Relaxed structures from a DFT study of Se at the Σ5 (210)[001] symmetric tilt grain boundary in bcc Mo

They can include metastable forms and reference structures, such as a clean host or a free molecule. Learned potentials proposed many of the starting structures, and made any amorphous part.

A periodic cell (127 Mo and 1 Se atoms), relaxed in r2SCAN:
128
Lattice="12.6031 0 0 0 12.6031 0 0 0 12.6031" pbc="T T T"
Se 0 0 0
Mo 3.177 -0.001 0.001
Mo 6.301 0.001 0
Mo 3.149 3.151 0
Mo 6.3 3.153 0
Mo 9.451 3.152 -0.001
Mo 12.601 3.176 0
Mo 0 6.302 0
Mo 3.152 6.301 0
Mo 6.301 6.302 0
Mo 9.45 6.303 -0.001
Mo 0.001 9.428 -0.001
Mo 3.152 9.452 0
Mo 6.303 9.451 -0.001
Mo 9.453 9.454 -0.001
Mo 1.583 1.583 1.583
Mo 4.73 1.578 1.577
Mo 7.87 1.578 1.577
Mo 11.018 1.586 1.584
Mo 1.576 4.731 1.576
Mo 4.724 4.726 1.575
Mo 7.877 4.725 1.574
Mo 11.026 4.732 1.576
Mo 1.576 7.872 1.576
Mo 4.724 7.879 1.575
Mo 7.878 7.88 1.574
Mo 11.026 7.874 1.577
Mo 1.585 11.02 1.582
Mo 4.732 11.027 1.576
Mo 7.872 11.027 1.577
Mo 11.019 11.021 1.585
Mo 3.144 3.147 3.145
Mo 9.456 3.148 3.146
Mo 3.15 6.303 3.15
Mo 9.453 6.303 3.15
Mo 0 9.453 3.15
Mo 3.146 9.458 3.145
Mo 6.301 9.454 3.149
Mo 9.457 9.459 3.146
Mo 0 0.001 3.178
Mo 3.15 0.001 3.152
Mo 6.301 0.001 3.152
Mo 9.451 0.001 3.15
Mo -0.001 3.152 3.15
Mo 6.3 3.152 3.151
Mo 0 6.303 3.152
Mo 6.301 6.303 3.153
Mo 1.577 1.578 4.731
Mo 4.724 1.576 4.724
Mo 7.878 1.576 4.724
Mo 11.026 1.578 4.731
Mo 1.574 4.725 4.724
Mo 4.726 4.728 4.727
Mo 7.874 4.729 4.727
Mo 11.027 4.726 4.724
Mo 1.575 7.88 4.724
Mo 4.727 7.877 4.727
Mo 7.876 7.877 4.726
Mo 11.028 7.879 4.723
Mo 1.577 11.026 4.731
Mo 4.724 11.028 4.724
Mo 7.878 11.03 4.724
Mo 11.026 11.027 4.731
Mo 0 0 6.301
Mo 3.152 0 6.302
Mo 6.301 0.001 6.301
Mo 9.451 0.001 6.3
Mo 0 3.153 6.301
Mo 3.15 3.151 6.301
Mo 6.301 3.155 6.302
Mo 9.452 3.151 6.301
Mo 0 6.302 6.301
Mo 3.153 6.302 6.301
Mo 6.301 6.302 6.301
Mo 9.449 6.303 6.301
Mo 6.302 9.449 6.301
Mo 0 9.451 6.301
Mo 3.15 9.453 6.301
Mo 9.452 9.454 6.301
Mo 1.576 1.577 7.871
Mo 4.724 1.574 7.878
Mo 7.878 1.576 7.878
Mo 11.025 1.578 7.871
Mo 1.574 4.725 7.879
Mo 4.726 4.727 7.876
Mo 7.875 4.728 7.875
Mo 11.027 4.725 7.878
Mo 1.576 7.878 7.878
Mo 4.728 7.875 7.876
Mo 7.876 7.876 7.875
Mo 11.029 7.879 7.878
Mo 1.577 11.026 7.872
Mo 4.724 11.028 7.878
Mo 7.879 11.028 7.878
Mo 11.026 11.026 7.872
Mo 0 0 9.425
Mo 6.301 6.302 9.45
Mo 3.152 0 9.452
Mo 6.302 0 9.45
Mo 9.452 0 9.451
Mo 3.146 3.145 9.457
Mo 9.457 3.146 9.457
Mo -0.001 3.151 9.453
Mo 6.301 3.151 9.453
Mo -0.001 6.301 9.45
Mo 3.15 6.301 9.452
Mo 9.452 6.301 9.452
Mo 0 9.452 9.452
Mo 3.147 9.456 9.456
Mo 6.302 9.453 9.451
Mo 9.458 9.457 9.457
Mo 1.583 1.583 11.017
Mo 4.73 1.578 11.025
Mo 7.871 1.577 11.026
Mo 11.017 1.584 11.02
Mo 1.577 4.73 11.025
Mo 4.724 4.724 11.028
Mo 7.878 4.725 11.027
Mo 11.026 4.732 11.027
Mo 1.576 7.872 11.026
Mo 4.725 7.879 11.028
Mo 7.879 7.878 11.027
Mo 11.026 7.873 11.027
Mo 1.584 11.018 11.018
Mo 4.732 11.026 11.025
Mo 7.872 11.026 11.026
Mo 11.02 11.021 11.019
Mo 9.425 0.002 12.601

A periodic cell (128 Mo and 1 Se atoms), relaxed in r2SCAN:
129
Lattice="12.6031 0 0 0 12.6031 0 0 0 12.6031" pbc="T T T"
Se 1.742 0.787 0.011
Mo 4.762 1.59 1.626
Mo 7.878 1.584 1.585
Mo 10.98 1.603 1.617
Mo 1.566 4.743 1.575
Mo 4.72 4.721 1.564
Mo 7.869 4.723 1.573
Mo 11.018 4.736 1.565
Mo 1.573 7.892 1.566
Mo 4.727 7.852 1.575
Mo 7.876 7.857 1.569
Mo 11.026 7.874 1.572
Mo 7.884 11.001 1.59
Mo 10.97 10.985 1.611
Mo 1.579 11.061 1.583
Mo 4.822 10.926 1.668
Mo 1.485 1.762 2.054
Mo 3.147 6.311 3.147
Mo 6.299 6.29 3.147
Mo 9.446 6.301 3.145
Mo 0.007 9.459 3.144
Mo 3.193 3.209 3.213
Mo 6.3 3.152 3.153
Mo 9.426 3.162 3.159
Mo 12.518 3.237 3.237
Mo 12.595 6.322 3.15
Mo 3.14 9.441 3.153
Mo 6.315 9.416 3.176
Mo 9.451 9.431 3.164
Mo 3.194 12.579 3.177
Mo 6.324 12.596 3.166
Mo 9.432 12.598 3.159
Mo 12.543 12.579 3.202
Mo 4.731 1.576 4.744
Mo 7.868 1.58 4.731
Mo 11.002 1.584 4.748
Mo 4.737 4.745 4.728
Mo 7.866 4.732 4.723
Mo 1.569 4.755 4.74
Mo 10.995 4.76 4.733
Mo 1.57 7.889 4.721
Mo 4.721 7.876 4.726
Mo 7.874 7.874 4.72
Mo 11.023 7.885 4.724
Mo 1.575 11.032 4.726
Mo 4.731 11.019 4.737
Mo 7.875 11.024 4.732
Mo 11.016 11.021 4.734
Mo 1.571 1.578 4.816
Mo 3.161 3.174 6.298
Mo 6.3 3.151 6.298
Mo 9.433 3.154 6.299
Mo 12.578 3.178 6.3
Mo 3.144 6.317 6.297
Mo 6.293 6.299 6.298
Mo 9.449 6.303 6.298
Mo 12.6 6.325 6.3
Mo 6.299 9.443 6.296
Mo 9.451 9.445 6.299
Mo 3.147 9.451 6.297
Mo 12.599 9.456 6.298
Mo 3.157 12.593 6.297
Mo 6.303 12.596 6.296
Mo 9.438 12.598 6.299
Mo 12.586 12.595 6.3
Mo 1.57 1.577 7.782
Mo 4.729 1.576 7.852
Mo 7.87 1.579 7.865
Mo 11.003 1.583 7.853
Mo 4.735 4.745 7.868
Mo 7.867 4.731 7.875
Mo 1.568 4.753 7.859
Mo 10.995 4.756 7.867
Mo 1.569 7.887 7.875
Mo 4.72 7.875 7.87
Mo 7.875 7.873 7.875
Mo 11.024 7.884 7.873
Mo 1.572 11.031 7.869
Mo 4.731 11.019 7.855
Mo 7.877 11.022 7.863
Mo 11.015 11.019 7.864
Mo 3.188 3.204 9.383
Mo 6.299 3.151 9.442
Mo 9.427 3.16 9.441
Mo 12.523 3.23 9.365
Mo 3.146 6.307 9.448
Mo 6.298 6.288 9.448
Mo 12.595 6.319 9.449
Mo 3.139 9.438 9.441
Mo 6.316 9.413 9.416
Mo 9.451 9.43 9.434
Mo 3.194 12.576 9.416
Mo 6.325 12.594 9.427
Mo 9.431 12.597 9.438
Mo 12.545 12.58 9.399
Mo 9.445 6.299 9.451
Mo 0.006 9.457 9.454
Mo 1.492 1.746 10.557
Mo 4.825 10.922 10.921
Mo 4.762 1.59 10.967
Mo 7.877 1.583 11.011
Mo 10.98 1.602 10.982
Mo 1.564 4.74 11.023
Mo 4.718 4.719 11.031
Mo 7.868 4.722 11.025
Mo 11.018 4.732 11.033
Mo 1.571 7.889 11.03
Mo 4.725 7.851 11.021
Mo 7.876 7.855 11.027
Mo 11.025 7.87 11.024
Mo 7.884 11 11.005
Mo 10.969 10.981 10.986
Mo 1.578 11.055 11.012
Mo 6.415 0 12.597
Mo 3.148 3.106 12.6
Mo 6.295 3.139 12.599
Mo 9.44 3.148 12.602
Mo 12.577 3.14 12.6
Mo 0.002 6.296 12.601
Mo 3.142 6.275 12.599
Mo 6.295 6.282 12.599
Mo 9.449 6.293 12.6
Mo 3.156 9.416 12.599
Mo 6.327 9.415 12.599
Mo 9.446 9.431 12.6
Mo 0.004 9.451 12.601
Mo 3.723 12.317 12.589
Mo 12.207 12.505 12.599
Mo 9.376 12.598 12.601

A periodic cell (145 Mo and 1 Se atoms), relaxed in r2SCAN with the first 21 atoms held:
146
Lattice="12.6031 0 0 0 7.0453 0 0 0 26.1918" pbc="T T T"
Mo 9.452 1.679 0
Mo 4.401 1.765 0.131
Mo 6.965 1.769 0.29
Mo 2.405 4.184 1.033
Mo 5.536 4.225 1.046
Mo 8.645 4.182 1.039
Mo 11.814 4.15 1.012
Mo 0.781 6.439 1.406
Mo 10.29 6.401 1.434
Mo 7.126 6.347 1.508
Mo 3.927 6.376 1.476
Mo 11.779 6.347 24.684
Mo 2.375 6.376 24.716
Mo 5.52 6.439 24.786
Mo 8.614 6.401 24.758
Mo 0.765 4.225 25.146
Mo 3.897 4.184 25.158
Mo 7.091 4.15 25.18
Mo 10.26 4.182 25.152
Mo 11.94 1.769 25.902
Mo 1.901 1.765 26.061
Mo 11.843 1.422 2.277
Mo 2.45 1.409 2.369
Mo 5.553 1.388 2.481
Mo 8.686 1.395 2.451
Mo 0.836 3.53 3.031
Mo 10.267 3.527 3.044
Mo 3.998 3.537 3.066
Mo 7.12 3.53 3.088
Mo 2.414 5.666 3.7
Mo 5.566 5.658 3.737
Mo 8.722 5.657 3.721
Mo 11.873 5.67 3.666
Mo 0.84 0.697 4.403
Mo 3.986 0.699 4.442
Mo 10.308 0.692 4.426
Mo 7.147 0.696 4.459
Mo 2.423 2.836 5.136
Mo 11.88 2.836 5.116
Mo 5.577 2.841 5.186
Mo 8.732 2.836 5.17
Mo 0.857 4.942 5.82
Mo 4.005 4.947 5.838
Mo 10.315 4.938 5.824
Mo 7.162 4.947 5.855
Mo 2.437 0.006 6.538
Mo 11.894 0.007 6.517
Mo 5.59 0.005 6.568
Mo 8.751 0.003 6.557
Mo 0.865 2.107 7.237
Mo 10.325 2.109 7.25
Mo 4.016 2.116 7.254
Mo 7.175 2.11 7.267
Mo 2.453 4.225 7.924
Mo 11.908 4.22 7.919
Mo 5.607 4.224 7.961
Mo 8.765 4.221 7.952
Mo 0.887 6.352 8.655
Mo 4.037 6.357 8.663
Mo 7.185 6.354 8.681
Mo 10.338 6.354 8.657
Mo 2.458 1.402 9.363
Mo 5.627 1.397 9.387
Mo 8.766 1.387 9.389
Mo 11.917 1.392 9.369
Mo 0.875 3.534 10.015
Mo 4.031 3.541 10.025
Mo 7.21 3.516 10.044
Mo 10.352 3.522 10.03
Mo 2.491 5.624 10.66
Mo 8.839 5.651 10.733
Mo 11.943 5.659 10.688
Mo 5.743 5.631 10.763
Mo 4.095 0.758 11.505
Mo 0.866 0.74 11.572
Mo 10.28 0.661 11.629
Mo 7.16 0.633 11.678
Mo 2.4 2.835 12.049
Mo 11.874 2.818 12.045
Mo 5.571 2.907 12.068
Mo 8.746 2.865 12.057
Mo 0.829 5.19 12.848
Mo 10.768 5.254 13.018
Se 3.159 6.147 13.098
Mo 8.148 5.259 13.176
Mo 5.484 5.184 13.344
Mo 3.901 2.837 14.142
Mo 7.03 2.821 14.148
Mo 0.728 2.911 14.123
Mo 10.156 2.865 14.137
Mo 11.744 0.631 14.515
Mo 5.433 0.741 14.622
Mo 8.624 0.661 14.563
Mo 2.203 0.758 14.679
Mo 0.563 5.632 15.427
Mo 3.814 5.622 15.533
Mo 10.067 5.649 15.46
Mo 6.965 5.658 15.504
Mo 11.692 3.517 16.147
Mo 2.266 3.54 16.168
Mo 5.421 3.534 16.177
Mo 8.549 3.521 16.163
Mo 0.673 1.396 16.802
Mo 3.843 1.403 16.828
Mo 6.985 1.39 16.822
Mo 10.137 1.385 16.803
Mo 2.264 6.359 17.527
Mo 5.415 6.353 17.537
Mo 8.568 6.354 17.536
Mo 11.72 6.353 17.511
Mo 0.696 4.223 18.232
Mo 10.143 4.221 18.24
Mo 3.851 4.225 18.268
Mo 6.998 4.219 18.273
Mo 2.283 2.118 18.937
Mo 8.578 2.11 18.943
Mo 11.727 2.11 18.925
Mo 5.434 2.108 18.956
Mo 0.711 0.005 19.623
Mo 10.154 0.003 19.635
Mo 3.864 0.005 19.653
Mo 7.01 0.007 19.675
Mo 11.743 4.946 20.337
Mo 2.297 4.948 20.353
Mo 5.447 4.942 20.372
Mo 8.592 4.94 20.366
Mo 0.722 2.839 21.006
Mo 10.169 2.837 21.023
Mo 3.876 2.835 21.054
Mo 7.022 2.836 21.077
Mo 11.757 0.696 21.733
Mo 2.315 0.699 21.75
Mo 5.461 0.697 21.788
Mo 8.597 0.694 21.766
Mo 0.738 5.656 22.456
Mo 3.889 5.665 22.491
Mo 7.034 5.671 22.527
Mo 10.185 5.659 22.471
Mo 2.307 3.536 23.125
Mo 8.639 3.528 23.148
Mo 11.788 3.53 23.104
Mo 5.468 3.531 23.161
Mo 0.747 1.387 23.711
Mo 10.218 1.397 23.741
Mo 3.85 1.408 23.821
Mo 7.056 1.424 23.915

A periodic cell (145 Mo and 1 Se atoms), relaxed in r2SCAN with the first 21 atoms held:
146
Lattice="12.6031 0 0 0 7.0453 0 0 0 26.1918" pbc="T T T"
Mo 9.452 1.679 0
Mo 4.401 1.765 0.131
Mo 6.965 1.769 0.29
Mo 2.405 4.184 1.033
Mo 5.536 4.225 1.046
Mo 8.645 4.182 1.039
Mo 11.814 4.15 1.012
Mo 0.781 6.439 1.406
Mo 10.29 6.401 1.434
Mo 7.126 6.347 1.508
Mo 3.927 6.376 1.476
Mo 11.779 6.347 24.684
Mo 2.375 6.376 24.716
Mo 5.52 6.439 24.786
Mo 8.614 6.401 24.758
Mo 0.765 4.225 25.146
Mo 3.897 4.184 25.158
Mo 7.091 4.15 25.18
Mo 10.26 4.182 25.152
Mo 11.94 1.769 25.902
Mo 1.901 1.765 26.061
Mo 11.819 1.408 2.279
Mo 2.429 1.394 2.368
Mo 5.533 1.373 2.482
Mo 8.665 1.38 2.452
Mo 0.813 3.505 3.025
Mo 10.243 3.509 3.043
Mo 3.978 3.516 3.068
Mo 7.097 3.51 3.089
Mo 2.381 5.64 3.7
Mo 5.532 5.635 3.744
Mo 8.684 5.634 3.728
Mo 11.836 5.645 3.667
Mo 0.802 0.662 4.403
Mo 3.95 0.668 4.449
Mo 10.268 0.664 4.427
Mo 7.108 0.672 4.47
Mo 2.377 2.798 5.137
Mo 11.832 2.798 5.114
Mo 5.53 2.81 5.196
Mo 8.682 2.804 5.176
Mo 0.804 4.895 5.813
Mo 10.257 4.903 5.83
Mo 3.956 4.91 5.85
Mo 7.107 4.914 5.865
Mo 2.379 7.003 6.538
Mo 11.831 7.004 6.516
Mo 5.532 7.012 6.584
Mo 8.682 7.009 6.57
Mo 0.802 2.047 7.234
Mo 3.953 2.063 7.266
Mo 7.104 2.077 7.285
Mo 10.255 2.06 7.251
Mo 2.385 4.158 7.919
Mo 11.826 4.156 7.903
Mo 5.534 4.176 7.982
Mo 8.681 4.173 7.964
Mo 0.8 6.286 8.622
Mo 3.959 6.308 8.684
Mo 7.105 6.318 8.698
Mo 10.247 6.307 8.662
Mo 2.376 1.292 9.393
Mo 5.532 1.342 9.431
Mo 8.675 1.342 9.414
Mo 11.827 1.293 9.38
Mo 0.797 3.4 9.976
Mo 3.941 3.463 10.03
Mo 10.265 3.459 10.014
Mo 7.107 3.498 10.055
Mo 2.33 5.573 10.644
Mo 11.867 5.574 10.628
Mo 5.508 5.593 10.802
Mo 8.741 5.6 10.758
Mo 3.972 0.638 11.69
Mo 7.085 0.606 11.691
Mo 10.219 0.65 11.669
Mo 0.792 0.629 11.755
Mo 11.825 2.748 12.022
Mo 2.362 2.762 12.025
Mo 5.506 2.887 12.071
Mo 8.697 2.886 12.061
Se 0.757 4.917 12.629
Mo 3.203 5.434 13.13
Mo 10.858 5.372 13.072
Mo 5.698 5.312 13.347
Mo 8.349 5.319 13.284
Mo 3.963 2.941 14.131
Mo 7.077 2.861 14.135
Mo 10.192 2.932 14.133
Mo 0.777 2.894 14.164
Mo 5.48 0.734 14.584
Mo 8.665 0.721 14.57
Mo 2.355 0.773 14.602
Mo 11.787 0.765 14.592
Mo 0.765 5.739 15.234
Mo 3.946 5.713 15.54
Mo 10.188 5.706 15.502
Mo 7.073 5.707 15.581
Mo 2.357 3.605 16.135
Mo 11.787 3.602 16.13
Mo 5.513 3.57 16.179
Mo 8.624 3.568 16.171
Mo 0.768 1.435 16.779
Mo 3.917 1.447 16.817
Mo 7.069 1.439 16.841
Mo 10.224 1.44 16.805
Mo 2.324 6.409 17.504
Mo 11.818 6.405 17.49
Mo 5.498 6.397 17.565
Mo 8.646 6.398 17.555
Mo 0.771 4.283 18.185
Mo 10.219 4.264 18.244
Mo 3.924 4.265 18.263
Mo 7.07 4.25 18.298
Mo 8.643 2.146 18.948
Mo 2.345 2.16 18.916
Mo 11.796 2.157 18.908
Mo 5.493 2.147 18.957
Mo 0.772 0.041 19.606
Mo 10.221 0.041 19.634
Mo 3.919 0.043 19.653
Mo 7.068 0.035 19.686
Mo 2.345 4.982 20.341
Mo 11.8 4.981 20.326
Mo 5.495 4.97 20.382
Mo 8.648 4.97 20.37
Mo 0.768 2.873 20.988
Mo 3.918 2.865 21.049
Mo 10.218 2.865 21.022
Mo 7.068 2.859 21.081
Mo 2.349 0.727 21.742
Mo 11.797 0.724 21.725
Mo 5.495 0.721 21.789
Mo 8.634 0.718 21.771
Mo 0.771 5.679 22.449
Mo 3.92 5.686 22.491
Mo 7.067 5.687 22.531
Mo 10.221 5.679 22.47
Mo 8.663 3.547 23.147
Mo 11.813 3.549 23.099
Mo 2.326 3.557 23.117
Mo 5.488 3.545 23.16
Mo 0.766 1.404 23.706
Mo 10.241 1.41 23.739
Mo 3.868 1.421 23.819
Mo 7.078 1.433 23.917

A periodic cell (145 Mo and 1 Se atoms), relaxed in r2SCAN with the first 21 atoms held:
146
Lattice="12.6031 0 0 0 7.0453 0 0 0 26.1918" pbc="T T T"
Mo 9.452 1.679 0
Mo 4.401 1.765 0.131
Mo 6.965 1.769 0.29
Mo 2.405 4.184 1.033
Mo 5.536 4.225 1.046
Mo 8.645 4.182 1.039
Mo 11.814 4.15 1.012
Mo 0.781 6.439 1.406
Mo 10.29 6.401 1.434
Mo 7.126 6.347 1.508
Mo 3.927 6.376 1.476
Mo 11.779 6.347 24.684
Mo 2.375 6.376 24.716
Mo 5.52 6.439 24.786
Mo 8.614 6.401 24.758
Mo 0.765 4.225 25.146
Mo 3.897 4.184 25.158
Mo 7.091 4.15 25.18
Mo 10.26 4.182 25.152
Mo 11.94 1.769 25.902
Mo 1.901 1.765 26.061
Mo 11.818 1.407 2.277
Mo 2.424 1.396 2.37
Mo 5.528 1.374 2.481
Mo 8.661 1.379 2.451
Mo 0.812 3.51 3.031
Mo 10.242 3.506 3.038
Mo 3.973 3.519 3.071
Mo 7.092 3.509 3.087
Mo 2.375 5.646 3.707
Mo 5.524 5.635 3.744
Mo 8.68 5.63 3.722
Mo 11.834 5.645 3.667
Mo 0.8 0.668 4.411
Mo 10.265 0.659 4.421
Mo 3.943 0.674 4.455
Mo 7.102 0.668 4.463
Mo 2.373 2.806 5.149
Mo 11.828 2.797 5.114
Mo 5.52 2.81 5.195
Mo 8.677 2.798 5.165
Mo 0.802 4.904 5.824
Mo 10.255 4.895 5.821
Mo 3.945 4.915 5.854
Mo 7.097 4.911 5.86
Mo 11.832 7.004 6.517
Mo 2.371 7.011 6.555
Mo 5.512 7.013 6.584
Mo 8.677 7.003 6.553
Mo 10.253 2.046 7.242
Mo 0.798 2.062 7.245
Mo 3.939 2.079 7.279
Mo 7.092 2.063 7.273
Mo 8.667 4.157 7.93
Mo 11.832 4.157 7.904
Mo 2.372 4.175 7.954
Mo 5.517 4.176 7.98
Mo 10.248 6.287 8.629
Mo 0.801 6.306 8.659
Mo 3.942 6.318 8.692
Mo 7.085 6.311 8.687
Mo 2.37 1.342 9.408
Mo 5.51 1.342 9.429
Mo 8.668 1.293 9.402
Mo 11.824 1.294 9.382
Mo 10.244 3.399 9.98
Mo 0.778 3.458 10.01
Mo 3.935 3.498 10.05
Mo 7.1 3.463 10.034
Mo 8.714 5.573 10.646
Mo 11.781 5.574 10.629
Mo 2.315 5.598 10.762
Mo 5.552 5.596 10.792
Mo 3.944 0.606 11.685
Mo 7.065 0.642 11.693
Mo 0.817 0.651 11.667
Mo 10.242 0.625 11.77
Mo 8.673 2.753 12.03
Mo 11.813 2.755 12.024
Mo 2.339 2.891 12.059
Mo 5.529 2.886 12.068
Se 10.264 4.914 12.629
Mo 0.139 5.414 13.086
Mo 7.799 5.405 13.122
Mo 2.642 5.319 13.296
Mo 5.298 5.315 13.331
Mo 0.824 2.941 14.127
Mo 3.939 2.863 14.133
Mo 7.051 2.935 14.135
Mo 10.238 2.894 14.168
Mo 2.343 0.726 14.563
Mo 5.53 0.731 14.58
Mo 8.654 0.771 14.606
Mo 11.825 0.771 14.594
Mo 10.241 5.739 15.237
Mo 0.818 5.71 15.51
Mo 7.064 5.712 15.532
Mo 3.939 5.707 15.579
Mo 8.648 3.604 16.14
Mo 11.82 3.604 16.131
Mo 2.38 3.572 16.165
Mo 5.491 3.569 16.179
Mo 0.777 1.446 16.798
Mo 3.935 1.44 16.834
Mo 7.088 1.444 16.821
Mo 10.231 1.434 16.786
Mo 2.359 6.4 17.547
Mo 8.679 6.407 17.51
Mo 11.787 6.409 17.492
Mo 5.511 6.398 17.563
Mo 0.783 4.267 18.239
Mo 10.232 4.283 18.191
Mo 3.938 4.252 18.289
Mo 7.084 4.264 18.27
Mo 2.357 2.149 18.939
Mo 8.654 2.159 18.925
Mo 11.802 2.159 18.908
Mo 5.511 2.148 18.956
Mo 0.774 0.043 19.625
Mo 10.222 0.04 19.615
Mo 3.937 0.036 19.669
Mo 7.086 0.043 19.669
Mo 11.799 4.982 20.326
Mo 2.354 4.976 20.358
Mo 5.512 4.97 20.381
Mo 8.656 4.978 20.352
Mo 0.773 2.868 21.006
Mo 10.223 2.872 21.005
Mo 3.93 2.86 21.059
Mo 7.078 2.864 21.071
Mo 11.798 0.725 21.725
Mo 2.358 0.721 21.753
Mo 5.506 0.721 21.788
Mo 8.643 0.724 21.759
Mo 0.774 5.677 22.454
Mo 3.932 5.683 22.501
Mo 7.078 5.692 22.522
Mo 10.223 5.681 22.464
Mo 11.812 3.55 23.098
Mo 2.33 3.552 23.125
Mo 8.668 3.553 23.137
Mo 5.497 3.547 23.16
Mo 0.768 1.402 23.709
Mo 10.242 1.413 23.735
Mo 3.874 1.42 23.823
Mo 7.089 1.434 23.914

A periodic cell (145 Mo and 1 Se atoms), relaxed in r2SCAN with the first 21 atoms held:
146
Lattice="12.6031 0 0 0 7.0453 0 0 0 26.1918" pbc="T T T"
Mo 9.452 1.679 0
Mo 4.401 1.765 0.131
Mo 6.965 1.769 0.29
Mo 2.405 4.184 1.033
Mo 5.536 4.225 1.046
Mo 8.645 4.182 1.039
Mo 11.814 4.15 1.012
Mo 0.781 6.439 1.406
Mo 10.29 6.401 1.434
Mo 7.126 6.347 1.508
Mo 3.927 6.376 1.476
Mo 11.779 6.347 24.684
Mo 2.375 6.376 24.716
Mo 5.52 6.439 24.786
Mo 8.614 6.401 24.758
Mo 0.765 4.225 25.146
Mo 3.897 4.184 25.158
Mo 7.091 4.15 25.18
Mo 10.26 4.182 25.152
Mo 11.94 1.769 25.902
Mo 1.901 1.765 26.061
Mo 11.821 1.417 2.278
Mo 2.431 1.409 2.372
Mo 5.534 1.388 2.487
Mo 8.664 1.394 2.455
Mo 0.818 3.525 3.026
Mo 10.244 3.526 3.04
Mo 3.98 3.536 3.072
Mo 7.098 3.528 3.091
Mo 2.385 5.665 3.701
Mo 5.534 5.657 3.749
Mo 8.687 5.654 3.726
Mo 11.839 5.666 3.669
Mo 0.807 0.696 4.403
Mo 10.271 0.691 4.422
Mo 3.954 0.696 4.452
Mo 7.109 0.695 4.471
Mo 2.383 2.836 5.144
Mo 11.836 2.831 5.111
Mo 5.533 2.837 5.203
Mo 8.684 2.834 5.176
Mo 0.809 4.937 5.808
Mo 10.262 4.934 5.818
Mo 3.961 4.942 5.854
Mo 7.109 4.944 5.869
Mo 2.387 0.001 6.541
Mo 11.836 0.005 6.512
Mo 5.534 0.005 6.601
Mo 8.685 7.044 6.565
Mo 0.808 2.108 7.232
Mo 10.262 2.104 7.245
Mo 3.957 2.107 7.269
Mo 7.11 2.107 7.282
Mo 2.386 4.216 7.931
Mo 11.838 4.218 7.896
Mo 5.538 4.215 7.995
Mo 8.688 4.217 7.959
Mo 0.812 6.356 8.633
Mo 10.257 6.352 8.646
Mo 3.97 6.351 8.681
Mo 7.106 6.35 8.7
Mo 2.384 1.396 9.382
Mo 5.54 1.362 9.442
Mo 8.687 1.388 9.399
Mo 11.836 1.401 9.357
Mo 0.789 3.527 10
Mo 3.936 3.506 10.033
Mo 7.129 3.507 10.048
Mo 10.284 3.518 10.013
Mo 11.832 5.673 10.611
Mo 8.72 5.64 10.725
Mo 2.372 5.652 10.658
Mo 5.531 5.631 10.86
Mo 0.837 0.715 11.606
Mo 10.223 0.682 11.627
Mo 4.011 0.607 11.705
Mo 7.067 0.59 11.735
Se 5.517 2.752 12.034
Mo 11.835 2.845 12.049
Mo 2.298 2.901 12.056
Mo 8.77 2.88 12.056
Mo 0.614 5.314 12.822
Mo 10.677 5.317 12.962
Mo 3.08 5.417 13.132
Mo 8.184 5.289 13.22
Mo 5.598 5.206 13.409
Mo 3.948 2.83 14.13
Mo 7.063 2.793 14.129
Mo 0.781 2.914 14.113
Mo 10.209 2.886 14.132
Mo 11.821 0.617 14.51
Mo 2.319 0.667 14.51
Mo 5.478 0.645 14.632
Mo 8.671 0.684 14.554
Mo 0.78 5.635 15.391
Mo 10.166 5.645 15.47
Mo 3.943 5.639 15.552
Mo 7.051 5.654 15.554
Mo 2.361 3.518 16.127
Mo 8.616 3.509 16.149
Mo 11.786 3.529 16.131
Mo 5.5 3.495 16.167
Mo 0.76 1.389 16.763
Mo 3.911 1.389 16.82
Mo 7.072 1.389 16.835
Mo 10.217 1.39 16.789
Mo 2.331 6.359 17.517
Mo 8.646 6.352 17.538
Mo 11.792 6.356 17.501
Mo 5.493 6.348 17.561
Mo 0.761 4.221 18.214
Mo 10.218 4.219 18.238
Mo 3.916 4.213 18.264
Mo 7.066 4.211 18.281
Mo 2.339 2.116 18.918
Mo 8.64 2.11 18.937
Mo 11.79 2.115 18.908
Mo 5.491 2.105 18.954
Mo 0.766 0.005 19.608
Mo 10.213 0.004 19.627
Mo 3.917 0.003 19.658
Mo 7.066 0.002 19.68
Mo 2.342 4.945 20.344
Mo 11.794 4.944 20.325
Mo 5.495 4.937 20.379
Mo 8.644 4.938 20.363
Mo 0.765 2.837 20.997
Mo 10.215 2.835 21.02
Mo 3.916 2.834 21.051
Mo 7.065 2.833 21.079
Mo 2.348 0.699 21.743
Mo 11.794 0.697 21.723
Mo 5.495 0.696 21.786
Mo 8.634 0.694 21.767
Mo 0.768 5.658 22.45
Mo 3.919 5.665 22.494
Mo 7.065 5.67 22.531
Mo 10.216 5.661 22.469
Mo 2.325 3.537 23.12
Mo 8.66 3.53 23.146
Mo 11.809 3.532 23.1
Mo 5.487 3.527 23.163
Mo 0.765 1.388 23.709
Mo 10.236 1.398 23.74
Mo 3.866 1.408 23.821
Mo 7.077 1.423 23.918
